Sr3In2O6 in I4/mmm, #139 by r2SCAN meta-GGA => electron effective mass 0.35 m_e
Ba2SrCrN4 in Pmmn, #59 by r2SCAN meta-GGA => electron effective mass 0.87 m_e
NdEr3S6 in P2_1/m, #11 by r2SCAN meta-GGA => electron effective mass 0.70 m_e
Sr2(CN2)F2 in P-3m1 by r2SCAN meta-GGA => electron effective mass 0.62 m_e
Cs3AcV2S8 in P-3m1 by r2SCAN+rVV10 => electron effective mass 1.80 m_e
CaWO4 in I4_1/amd, #141 by r2SCAN meta-GGA => electron effective mass 1.20 m_e
Co2VO3(PO4) in Cm, #8 by r2SCAN+U => electron effective mass 8.90 m_e
Fr3As2Br9 in P-3m1 by r2SCAN+rVV10 => electron effective mass 0.40 m_e